DFT results

Within BEEF-vdW on rev-vdW-DF2 geometries, an ordered monolayer of the thiol C12H10S (R-SH → RS* + H*, R = biphenyl-4-yl, H* on a surface anion) on bare wurtzite ZnO(10-10) (2.98 molecules per nm², 1 per cell) (remark: not checked against measurements) is found to have a reaction energy per molecule (from the uncoated surface and the gas, negative if favourable) of -2.36 eV.